Computed values

Task: estimate the r2SCAN+U result for the cubic SrMnO3(110) surface (top layer half a layer of O, then SrMnO, from the bulk band edges).
Answer: ionization potential (IP) 6.52 eV

Q: What does HSE06 give for the (100) surface of Al2SiO4F2 (Pnma) (ending in half a plane of O2F4 over 2 Al, from the bulk band edges)?
A: The ionization potential (IP) is 11.49 eV.

Task: estimate the HSE06 result for the ordered Ba2Ge0.5Si0.5S4(110) surface (Pmc21) (top layer 2 Ba, then S, from the bulk band edges).
Answer: ionization potential (IP) 5.30 eV

Q: What does HSE06 give for the GeO2(010) surface (Pna21) (top layer O, then Ge, O and O, from the bulk band edges)?
A: The ionization potential (IP) is 10.71 eV.

Q: What does HSE06 give for the (110) surface of BaSrAuAs (F-43m) (ending in BaSrAuAs over BaSrAuAs, from the bulk band edges)?
A: The ionization potential (IP) is 3.18 eV.

Q: What does r2SCAN give for the Ca2NbN3(20-1) surface (C2/c) (top layer N, then Ca2NbN, from the bulk band edges)?
A: The ionization potential (IP) is 3.53 eV.

Task: estimate the HSE06 result for the In2TeSe4(101) surface (I4/m) (top layer Se, then In, from the bulk band edges).
Answer: ionization potential (IP) 6.17 eV

Q: What does r2SCAN give for the (001) surface of Cu2Al2Se3S (C2) (ending in Cu over Se, from the bulk band edges)?
A: The ionization potential (IP) is 5.20 eV.

Task: estimate the HSE06 result for the Y2S3(101) surface (Pnma) (top layer S, then S and YS, from the bulk band edges).
Answer: ionization potential (IP) 6.52 eV

Task: estimate the HSE06 result for the gamma-B(010) surface (top layer B (out of 3 B), then 2 B (out of 3 B), 2 B, 2 B, 2 B, 2 B, 3 B, 3 B and 2 B, from the bulk band edges).
Answer: ionization potential (IP) 6.34 eV

Q: What does HSE06 give for the LaYTe3(011) surface (Cmcm) (top layer Te, then Te and Te, from the bulk band edges)?
A: The ionization potential (IP) is 5.57 eV.

Task: estimate the r2SCAN result for the InNb3O9(10-2) surface (P21) (top layer 2 O, then 2 O and O, from the bulk band edges).
Answer: ionization potential (IP) 7.97 eV

Task: estimate the r2SCAN+rVV10 result for the SrSn4Te5(103) surface (Immm) (top layer half a layer of SrTe, then SnTe, from the bulk band edges).
Answer: ionization potential (IP) 4.00 eV

Q: What does r2SCAN+U give for the CoB2O4(100) surface (C2/c) (top layer B, then 2 O, from the bulk band edges)?
A: The ionization potential (IP) is 6.45 eV.

Q: What does r2SCAN give for the MgMo3S4(100) surface (P-1) (top layer Mg, then S, from the bulk band edges)?
A: The ionization potential (IP) is 4.75 eV.

Q: What does HSE06 give for the Sr3Hf2O7(110) surface (Ccce) (top layer O (out of SrO2), then SrO (out of SrO2) and HfO, from the bulk band edges)?
A: The ionization potential (IP) is 6.48 eV.